Computed values

We ran r²SCAN+D3(BJ) on an atomically thin sheet of ClCuSe$_2$ in #14 (3L) and found that its electron effective mass is 1.01 electron masses. We ran r²SCAN+D3(BJ) on GeBiTe3 in P-31m (remark: doubtful) and found that its electron effective mass is 0.19 electron masses.